Relaxed structures from a DFT study of the reaction P(SiH3)3(g) → P(SiH3)2* + SiH3* (dissociative adsorption) at neighbouring atoms of two dimers in one row (bare Si and bare Si) on otherwise H-covered Si(001)-2×1

They can include metastable forms and reference structures, such as a clean host or a free molecule. Learned potentials proposed many of the starting structures, and made any amorphous part.

A slab (H55PSi115), relaxed in r2SCAN+rVV10 with the first 64 atoms held:
171
Lattice="15.3748 0 0 0 15.3748 0 0 0 27.5" pbc="T T F"
H 1.922 0.789 6
H 5.766 0.789 6
H 9.609 0.789 6
H 13.453 0.789 6
H 1.922 3.055 6
H 5.766 3.055 6
H 9.609 3.055 6
H 13.453 3.055 6
H 1.922 4.633 6
H 5.766 4.633 6
H 9.609 4.633 6
H 13.453 4.633 6
H 1.922 6.899 6
H 5.766 6.899 6
H 9.609 6.899 6
H 13.453 6.899 6
H 1.922 8.476 6
H 5.766 8.476 6
H 9.609 8.476 6
H 13.453 8.476 6
H 1.922 10.742 6
H 5.766 10.742 6
H 9.609 10.742 6
H 13.453 10.742 6
H 1.922 12.32 6
H 5.766 12.32 6
H 9.609 12.32 6
H 13.453 12.32 6
H 1.922 14.586 6
H 5.766 14.586 6
H 9.609 14.586 6
H 13.453 14.586 6
Si 1.922 1.922 6.968
Si 5.766 1.922 6.968
Si 9.609 1.922 6.968
Si 13.453 1.922 6.968
Si 1.922 5.766 6.968
Si 5.766 5.766 6.968
Si 9.609 5.766 6.968
Si 13.453 5.766 6.968
Si 1.922 9.609 6.968
Si 5.766 9.609 6.968
Si 9.609 9.609 6.968
Si 13.453 9.609 6.968
Si 1.922 13.453 6.968
Si 5.766 13.453 6.968
Si 9.609 13.453 6.968
Si 13.453 13.453 6.968
Si 0 1.922 8.327
Si 3.844 1.922 8.327
Si 7.687 1.922 8.327
Si 11.531 1.922 8.327
Si 0 5.766 8.327
Si 3.844 5.766 8.327
Si 7.687 5.766 8.327
Si 11.531 5.766 8.327
Si 0 9.609 8.327
Si 3.844 9.609 8.327
Si 7.687 9.609 8.327
Si 11.531 9.609 8.327
Si 0 13.453 8.327
Si 3.844 13.453 8.327
Si 7.687 13.453 8.327
Si 11.531 13.453 8.327
Si 7.655 0 9.686
Si 11.559 -0.001 9.685
Si 15.341 0 9.685
Si 3.875 3.844 9.684
Si 7.651 3.844 9.683
Si 11.556 3.847 9.687
Si 15.339 3.843 9.682
Si 3.88 7.687 9.686
Si 7.656 7.687 9.684
Si 11.565 7.683 9.681
Si 15.343 7.687 9.682
Si 3.879 11.533 9.683
Si 7.655 11.531 9.685
Si 11.566 11.534 9.68
Si 15.343 11.532 9.683
Si 3.883 15.372 9.689
Si 1.919 3.84 10.956
Si 9.598 3.844 10.967
Si 1.923 7.689 10.956
Si 9.611 7.688 10.955
Si 1.923 11.534 10.954
Si 9.615 11.546 10.951
Si 1.923 15.373 10.956
Si 9.606 15.362 10.963
Si 5.765 3.84 11.127
Si 13.45 3.838 11.122
Si 5.771 7.697 11.132
Si 13.453 7.69 11.121
Si 5.764 11.54 11.127
Si 13.454 11.537 11.12
Si 5.773 15.359 11.139
Si 13.45 15.371 11.123
Si 1.921 1.919 12.274
Si 9.609 1.914 12.27
Si 1.914 5.763 12.267
Si 9.596 5.774 12.285
Si 1.923 9.612 12.27
Si 9.627 9.618 12.25
Si 9.583 13.448 12.293
Si 1.921 13.453 12.275
Si 5.765 1.916 12.525
Si 13.448 1.918 12.526
Si 5.756 5.768 12.525
Si 13.454 5.763 12.515
Si 5.784 9.622 12.529
Si 13.452 9.614 12.517
Si 13.435 13.453 12.528
Si 5.8 13.44 12.56
Si 7.834 9.76 13.737
Si 0.106 1.918 13.765
Si 3.734 1.917 13.767
Si 7.796 1.892 13.758
Si 11.418 1.907 13.768
Si 0.104 5.762 13.765
Si 3.726 5.76 13.761
Si 7.77 5.75 13.799
Si 11.425 5.75 13.757
Si 0.104 9.613 13.756
Si 3.739 9.618 13.763
Si 11.426 9.656 13.757
Si 7.818 13.345 13.84
Si 11.403 13.436 13.767
Si 0.098 13.456 13.758
Si 3.741 13.452 13.762
Si 8.447 7.769 14.834
Si 10.851 7.702 14.931
Si 0.713 3.84 14.984
Si 3.121 3.84 14.984
Si 8.411 3.81 14.982
Si 10.818 3.834 14.985
Si 0.708 7.69 14.975
Si 3.114 7.687 14.965
Si 0.699 11.535 14.977
Si 3.102 11.538 14.979
Si 10.729 11.539 14.997
Si 8.39 15.337 14.982
Si 0.714 15.371 14.984
Si 3.123 15.369 14.985
Si 10.801 15.36 14.984
Si 8.313 11.499 15.287
H 5.554 9.934 15.927
H 11.428 11.542 16.322
H 3.655 -0.001 16.381
H 7.875 0.019 16.384
H 0.18 3.844 16.38
H 3.657 3.849 16.38
H 7.875 3.779 16.375
H 11.344 3.848 16.383
H 0.185 7.69 16.375
H 3.642 7.664 16.364
H 11.299 7.674 16.359
H 0.169 11.528 16.374
H 3.614 11.543 16.386
H 0.18 15.372 16.378
H 11.342 15.373 16.376
P 7.783 8.162 17.035
H 5.991 5.707 17.314
Si 6.051 9.62 17.279
H 10.304 9.858 17.592
H 5.032 8.836 18.03
Si 7.085 6.302 18.113
H 6.489 10.769 18.091
H 8.243 5.394 18.25
Si 9.429 8.961 18.368
H 10.165 7.787 18.894
H 6.6 6.736 19.445
H 8.738 9.67 19.47

A slab (H55PSi115), relaxed in r2SCAN+rVV10 with the first 64 atoms held:
171
Lattice="15.3748 0 0 0 15.3748 0 0 0 27.5" pbc="T T F"
H 1.922 0.789 6
H 5.766 0.789 6
H 9.609 0.789 6
H 13.453 0.789 6
H 1.922 3.055 6
H 5.766 3.055 6
H 9.609 3.055 6
H 13.453 3.055 6
H 1.922 4.633 6
H 5.766 4.633 6
H 9.609 4.633 6
H 13.453 4.633 6
H 1.922 6.899 6
H 5.766 6.899 6
H 9.609 6.899 6
H 13.453 6.899 6
H 1.922 8.476 6
H 5.766 8.476 6
H 9.609 8.476 6
H 13.453 8.476 6
H 1.922 10.742 6
H 5.766 10.742 6
H 9.609 10.742 6
H 13.453 10.742 6
H 1.922 12.32 6
H 5.766 12.32 6
H 9.609 12.32 6
H 13.453 12.32 6
H 1.922 14.586 6
H 5.766 14.586 6
H 9.609 14.586 6
H 13.453 14.586 6
Si 1.922 1.922 6.968
Si 5.766 1.922 6.968
Si 9.609 1.922 6.968
Si 13.453 1.922 6.968
Si 1.922 5.766 6.968
Si 5.766 5.766 6.968
Si 9.609 5.766 6.968
Si 13.453 5.766 6.968
Si 1.922 9.609 6.968
Si 5.766 9.609 6.968
Si 9.609 9.609 6.968
Si 13.453 9.609 6.968
Si 1.922 13.453 6.968
Si 5.766 13.453 6.968
Si 9.609 13.453 6.968
Si 13.453 13.453 6.968
Si 0 1.922 8.327
Si 3.844 1.922 8.327
Si 7.687 1.922 8.327
Si 11.531 1.922 8.327
Si 0 5.766 8.327
Si 3.844 5.766 8.327
Si 7.687 5.766 8.327
Si 11.531 5.766 8.327
Si 0 9.609 8.327
Si 3.844 9.609 8.327
Si 7.687 9.609 8.327
Si 11.531 9.609 8.327
Si 0 13.453 8.327
Si 3.844 13.453 8.327
Si 7.687 13.453 8.327
Si 11.531 13.453 8.327
Si 7.653 0 9.686
Si 11.56 0 9.685
Si 15.342 -0.001 9.685
Si 3.879 3.846 9.686
Si 7.649 3.846 9.686
Si 11.555 3.844 9.682
Si 15.343 3.842 9.678
Si 3.881 7.687 9.688
Si 7.655 7.686 9.686
Si 11.564 7.684 9.679
Si 15.343 7.687 9.682
Si 3.882 11.531 9.686
Si 7.652 11.53 9.687
Si 11.561 11.535 9.677
Si 15.346 11.534 9.68
Si 3.882 15.373 9.689
Si 1.922 3.838 10.955
Si 9.6 3.843 10.965
Si 1.923 7.689 10.957
Si 9.611 7.69 10.956
Si 1.926 11.534 10.955
Si 9.61 11.544 10.953
Si 1.924 15.371 10.959
Si 9.606 15.364 10.96
Si 5.766 3.848 11.139
Si 13.45 3.828 11.108
Si 5.771 7.697 11.138
Si 13.451 7.692 11.117
Si 5.764 11.532 11.139
Si 13.453 11.548 11.106
Si 5.771 15.362 11.139
Si 13.45 15.368 11.124
Si 1.921 1.919 12.275
Si 9.604 1.915 12.267
Si 1.914 5.762 12.267
Si 9.607 5.773 12.283
Si 1.922 9.612 12.272
Si 9.615 9.617 12.256
Si 9.588 13.45 12.29
Si 1.924 13.451 12.279
Si 5.764 1.919 12.529
Si 13.45 1.915 12.52
Si 13.452 5.749 12.491
Si 5.76 5.78 12.547
Si 13.448 9.632 12.493
Si 13.436 13.451 12.532
Si 5.784 9.61 12.551
Si 5.797 13.443 12.559
Si 0.086 5.747 13.742
Si 11.443 5.742 13.749
Si 0.087 9.63 13.739
Si 11.435 9.674 13.736
Si 0.103 1.915 13.763
Si 3.732 1.917 13.771
Si 7.796 1.9 13.764
Si 11.418 1.901 13.757
Si 3.715 5.764 13.778
Si 7.795 5.764 13.806
Si 3.73 9.611 13.779
Si 7.833 9.758 13.77
Si 3.742 13.447 13.768
Si 7.818 13.356 13.827
Si 11.403 13.431 13.774
Si 0.1 13.451 13.761
Si 8.535 7.776 14.835
Si 0.628 7.689 14.941
Si 10.92 7.713 14.908
Si 0.702 3.84 14.981
Si 3.11 3.837 14.99
Si 8.415 3.818 14.989
Si 10.827 3.825 14.976
Si 3.015 7.687 14.95
Si 0.706 11.532 14.984
Si 3.114 11.533 14.994
Si 10.713 11.534 15
Si 8.391 15.341 14.979
Si 0.713 15.369 14.984
Si 3.122 15.367 14.988
Si 10.801 15.361 14.981
Si 8.292 11.522 15.285
H 5.475 8.886 16.243
H 0.115 7.686 16.344
H 11.344 7.711 16.347
H 11.406 11.514 16.329
H 0.177 -0.001 16.378
H 3.652 0 16.385
H 7.876 0.015 16.382
H 11.344 0.007 16.373
H 0.163 3.85 16.375
H 3.641 3.848 16.388
H 7.87 3.807 16.383
H 11.377 3.821 16.366
H 5.575 6.399 16.378
H 3.417 7.663 16.398
H 0.162 11.52 16.376
H 3.645 11.525 16.392
Si 5.801 7.694 17.054
P 8.042 7.91 17.095
H 9.693 5.34 17.364
H 9.673 10.415 18.027
Si 9.059 6.287 18.301
H 7.186 10.625 18.307
H 5.225 7.743 18.416
Si 8.387 9.774 18.357
H 8.033 5.625 19.14
H 10.071 6.958 19.146
H 8.483 9.147 19.708

A slab (H55PSi115), relaxed in r2SCAN+rVV10 with the first 64 atoms held:
171
Lattice="15.3748 0 0 0 15.3748 0 0 0 27.5" pbc="T T F"
H 1.922 0.789 6
H 5.766 0.789 6
H 9.609 0.789 6
H 13.453 0.789 6
H 1.922 3.055 6
H 5.766 3.055 6
H 9.609 3.055 6
H 13.453 3.055 6
H 1.922 4.633 6
H 5.766 4.633 6
H 9.609 4.633 6
H 13.453 4.633 6
H 1.922 6.899 6
H 5.766 6.899 6
H 9.609 6.899 6
H 13.453 6.899 6
H 1.922 8.476 6
H 5.766 8.476 6
H 9.609 8.476 6
H 13.453 8.476 6
H 1.922 10.742 6
H 5.766 10.742 6
H 9.609 10.742 6
H 13.453 10.742 6
H 1.922 12.32 6
H 5.766 12.32 6
H 9.609 12.32 6
H 13.453 12.32 6
H 1.922 14.586 6
H 5.766 14.586 6
H 9.609 14.586 6
H 13.453 14.586 6
Si 1.922 1.922 6.968
Si 5.766 1.922 6.968
Si 9.609 1.922 6.968
Si 13.453 1.922 6.968
Si 1.922 5.766 6.968
Si 5.766 5.766 6.968
Si 9.609 5.766 6.968
Si 13.453 5.766 6.968
Si 1.922 9.609 6.968
Si 5.766 9.609 6.968
Si 9.609 9.609 6.968
Si 13.453 9.609 6.968
Si 1.922 13.453 6.968
Si 5.766 13.453 6.968
Si 9.609 13.453 6.968
Si 13.453 13.453 6.968
Si 0 1.922 8.327
Si 3.844 1.922 8.327
Si 7.687 1.922 8.327
Si 11.531 1.922 8.327
Si 0 5.766 8.327
Si 3.844 5.766 8.327
Si 7.687 5.766 8.327
Si 11.531 5.766 8.327
Si 0 9.609 8.327
Si 3.844 9.609 8.327
Si 7.687 9.609 8.327
Si 11.531 9.609 8.327
Si 0 13.453 8.327
Si 3.844 13.453 8.327
Si 7.687 13.453 8.327
Si 11.531 13.453 8.327
Si 11.555 -0.001 9.682
Si 15.344 0.002 9.679
Si 3.882 3.846 9.689
Si 7.654 3.844 9.685
Si 11.561 3.844 9.683
Si 15.342 3.844 9.685
Si 3.883 7.687 9.687
Si 7.651 7.689 9.688
Si 11.556 7.685 9.679
Si 15.343 7.685 9.679
Si 3.882 11.531 9.688
Si 7.656 11.533 9.686
Si 11.563 11.534 9.679
Si 15.343 11.532 9.681
Si 3.879 15.372 9.687
Si 7.65 15.372 9.687
Si 1.923 0.003 10.957
Si 9.601 0.001 10.965
Si 1.924 3.846 10.958
Si 9.608 3.858 10.956
Si 1.923 7.682 10.952
Si 9.607 7.679 10.959
Si 1.923 11.529 10.956
Si 9.612 11.528 10.958
Si 13.45 0.014 11.108
Si 5.77 3.858 11.138
Si 13.451 3.851 11.122
Si 5.765 7.687 11.14
Si 13.45 7.672 11.107
Si 5.772 11.521 11.139
Si 13.451 11.527 11.116
Si 5.765 15.369 11.139
Si 1.922 1.923 12.275
Si 9.609 1.933 12.263
Si 1.922 5.766 12.278
Si 9.582 5.769 12.289
Si 1.917 9.603 12.267
Si 9.609 9.607 12.266
Si 9.608 13.446 12.283
Si 1.916 13.453 12.269
Si 5.764 1.925 12.527
Si 13.45 1.929 12.519
Si 13.433 5.766 12.53
Si 13.442 9.589 12.495
Si 5.76 13.438 12.548
Si 13.452 13.467 12.492
Si 5.797 5.775 12.559
Si 5.787 9.609 12.553
Si 11.431 9.548 13.744
Si 0.083 9.586 13.736
Si 0.087 13.469 13.743
Si 0.104 1.927 13.763
Si 3.734 1.925 13.771
Si 11.42 1.943 13.757
Si 7.799 1.953 13.755
Si 0.098 5.765 13.76
Si 3.742 5.769 13.767
Si 11.399 5.786 13.767
Si 7.816 5.868 13.83
Si 7.831 9.47 13.787
Si 3.727 9.601 13.768
Si 3.716 13.45 13.783
Si 7.795 13.458 13.806
Si 11.443 13.474 13.75
Si 0.628 11.524 14.94
Si 3.015 11.519 14.945
Si 8.529 11.46 14.857
Si 10.917 11.509 14.921
Si 0.703 0.002 14.982
Si 3.111 0.004 14.992
Si 8.421 0.035 14.974
Si 10.83 0.018 14.974
Si 0.713 3.848 14.983
Si 3.122 3.85 14.987
Si 8.39 3.881 14.978
Si 10.8 3.859 14.98
Si 0.703 7.685 14.981
Si 3.111 7.684 14.991
Si 10.713 7.679 14.995
Si 8.292 7.697 15.295
H 11.415 7.685 16.319
H 5.473 10.11 16.257
H 0.119 11.525 16.345
H 5.554 12.606 16.315
H 11.367 0.019 16.369
H 7.879 0.063 16.365
H 0.177 3.843 16.378
H 3.651 3.844 16.384
H 7.876 3.824 16.381
H 11.344 3.841 16.372
H 0.161 7.697 16.373
H 3.642 7.697 16.388
H 3.421 11.509 16.394
H 11.353 11.518 16.355
H 0.163 15.367 16.375
H 3.641 15.372 16.39
Si 5.773 11.331 17.032
P 8.025 11.31 17.12
H 9.775 13.791 17.607
H 9.973 8.967 17.741
Si 8.743 9.519 18.336
Si 8.628 13.156 18.289
H 7.449 14.047 18.34
H 5.176 11.329 18.387
H 7.619 8.58 18.498
H 9.066 10.144 19.648
H 8.997 12.705 19.65
